According to PBEsol + harmonic transition-state theory on rescaled r2SCAN geometries and vibrations, bromine diffusing interstitially in Ru2Al3 (I4/mmm, No. 139) (in the slowest direction, along [001]) (remark: not checked against measurements; the small cell strains the interstitial, raising its energy; the small cell strains the saddle, raising its energy; most of the impurity would be trapped at vacancies, so a measured diffusivity would be lower; reaching this path from the most stable site may cost more) has a log₁₀ D (D in m²/s) at 100 °C of -45.8, a log₁₀ D (D in m²/s) at 400 °C of -27.9, a log₁₀ D (D in m²/s) at 800 °C of -19.6, an activation energy for diffusion from the Arrhenius slope at 400 °C of 2.98 eV and a log₁₀[D₀/(m² s⁻¹)] at 400 °C of -5.6. At the r2SCAN + harmonic transition-state theory level, chlorine diffusing interstitially in Nb4N3 (I4/mmm, No. 139) (on the way Cl takes a site of N and pushes that atom out, in the fastest direction, along [001]) (remark: not checked against measurements; the small cell strains the saddle, raising its energy; a lower path may have been missed; most of the impurity would be trapped at vacancies, so a measured diffusivity would be lower) shows a log₁₀ D (D in m²/s) at 100 °C of -61.2, a log₁₀ D (D in m²/s) at 400 °C of -36.4, a log₁₀ D (D in m²/s) at 800 °C of -24.9, an activation energy for diffusion from the Arrhenius slope at 400 °C of 4.12 eV and a log₁₀[D₀/(m² s⁻¹)] at 400 °C of -5.5. According to PBEsol + harmonic transition-state theory on rescaled r2SCAN geometries and vibrations, fluorine diffusing interstitially in vanadium(IV) carbide (Fm-3m, No. 225) (at rest F takes a site of C and pushes that atom out) (remark: not checked against measurements; run without spin, though r2SCAN would give the crystal moments; the small cell strains the saddle, raising its energy; a lower path may have been missed; most of the impurity would be trapped at vacancies, so a measured diffusivity would be lower) has a log₁₀ D (D in m²/s) at 100 °C of -58.4, a log₁₀ D (D in m²/s) at 400 °C of -35.1, a log₁₀ D (D in m²/s) at 800 °C of -24.4, an activation energy for diffusion from the Arrhenius slope at 400 °C of 3.87 eV and a log₁₀[D₀/(m² s⁻¹)] at 400 °C of -6.2. According to RPBE + harmonic transition-state theory on rescaled r2SCAN geometries and vibrations, phosphorus diffusing interstitially in Ni2Al3 (P-3m1, No. 164) (at rest P takes a site of Al and pushes that atom out, in the fastest direction, within the (001) plane) (remark: not checked against measurements; one saddle of the network is mostly a move of host atoms, with an assumed prefactor; most of the impurity would be trapped at vacancies, so a measured diffusivity would be lower) has a log₁₀ D (D in m²/s) at 100 °C of -15.0, a log₁₀ D (D in m²/s) at 400 °C of -11.2, a log₁₀ D (D in m²/s) at 800 °C of -9.5, an activation energy for diffusion from the Arrhenius slope at 400 °C of 0.62 eV and a log₁₀[D₀/(m² s⁻¹)] at 400 °C of -6.5. At the PBEsol + harmonic transition-state theory on rescaled r2SCAN geometries and vibrations level, an additional S atom in a-TaN (mean over cells, no tunneling) (remark: not checked against measurements; the glass itself settled at a site, which makes this unsure; the glass itself settled at a saddle, which makes this unsure; a most stable site has a host atom moved to another place, and a lower one may have been missed; one hop may have a higher saddle; leaves out a cell with no converged saddle; for H in metallic glasses such barriers are mostly above the measured ones; a learned potential made the glass; may be off by several orders of magnitude) shows a log10 diffusivity (m²/s, 25 °C) of -82.7, a log10 diffusivity (m²/s, 100 °C) of -67.5 and a log10 diffusivity (m²/s, 400 °C) of -40.5. At the PBEsol + harmonic transition-state theory on rescaled r2SCAN geometries and vibrations level, P migration by the interstitial mechanism in HfN (Fm-3m) (at rest P takes a site of N and pushes that atom out) (remark: not checked against measurements; the small cell strains the interstitial, raising its energy; the small cell strains the saddle, raising its energy; most of the impurity would be trapped at vacancies, so a measured diffusivity would be lower) shows a log₁₀ D (D in m²/s) at 100 °C of -46.7, a log₁₀ D (D in m²/s) at 400 °C of -28.7, a log₁₀ D (D in m²/s) at 800 °C of -20.4, an activation energy for diffusion from the Arrhenius slope at 400 °C of 2.98 eV and a log₁₀[D₀/(m² s⁻¹)] at 400 °C of -6.4. According to r2SCAN + harmonic transition-state theory, nitrogen diffusing interstitially in molybdenum hemicarbide (Pbcn, No. 60) (at rest N takes a site of C and pushes that atom out, in the slowest direction, along [100]) (remark: not checked against measurements; the lowest interstitial has a host atom off its site, which may take a high barrier to reach; in the undisturbed crystal it would dissolve less, bind to vacancies more strongly and perhaps move faster; one saddle of the network is mostly a move of host atoms, with an assumed prefactor; most of the impurity would be trapped at vacancies, so a measured diffusivity would be lower; reaching this path from the most stable site may cost more) has a log₁₀ D (D in m²/s) at 100 °C of -39.9, a log₁₀ D (D in m²/s) at 400 °C of -25.2, a log₁₀ D (D in m²/s) at 800 °C of -18.4, an activation energy for diffusion from the Arrhenius slope at 400 °C of 2.43 eV and a log₁₀[D₀/(m² s⁻¹)] at 400 °C of -7.0. According to r2SCAN + harmonic transition-state theory, argon diffusing interstitially in rhodium monosilicide (Pnma, No. 62) (at rest Ar takes a site of Si and pushes that atom out, in the slowest direction, along [100]) (remark: not checked against measurements; the small cell strains the interstitial, raising its energy; the small cell strains the saddle, raising its energy; one saddle of the network is mostly a move of host atoms, with an assumed prefactor; a lower path may have been missed; most of the impurity would be trapped at vacancies, so a measured diffusivity would be lower) has a log₁₀ D (D in m²/s) at 100 °C of -29.4, a log₁₀ D (D in m²/s) at 400 °C of -19.1, a log₁₀ D (D in m²/s) at 800 °C of -14.3, an activation energy for diffusion from the Arrhenius slope at 400 °C of 1.71 eV and a log₁₀[D₀/(m² s⁻¹)] at 400 °C of -6.3.